We ran DFT-r2SCAN on TlMnSb [P4/nmm, #129] and found that its net moment is 0.00 μB/atom.
We ran r2SCAN+rVV10 on Mn3Cl8 [C2/m] and found that its energy of formation is -1.46 eV/atom.
When rutile-type nickelous fluoride is calculated with DFT-r2SCAN, the largest atomic moment is 1.71 μB, the magnetisation is 0.00 T and the lead of parallel spins over the best other order is -31.3 meV per magnetic atom. In experiments on it, the ordered moment is 2 μB (tetragonal, for Ni, 23 K).
We ran DFT-r2SCAN on Bi2In2Ba [P63/mmc, #194] and found that its shear modulus is 19 GPa and its Young's modulus is 48 GPa.
We ran DFT-PBE on VTaTe [P4/nmm, #129] and found that its energy of formation is -0.12 eV/atom.
We ran DFT-PBE on Ti4B2O3 [P-3m1, #164] and found that its volume is 9.5 Å³/atom.
We ran DFT-r2SCAN on CsCuO2 [Cmcm] and found that its density is 4.33 g/cm³, its energy above competing phases is -78 meV/atom and its cohesive energy is 3.71 eV/atom.
When CoFe4MnSi2 [R3m, #160] is calculated with DFT-r2SCAN, the largest atomic moment is 2.86 μB, the magnetisation is 1.58 T, the size of the spin polarisation at Fermi level is 5 % and the lead of parallel spins over the best other order is 17 meV per magnetic atom.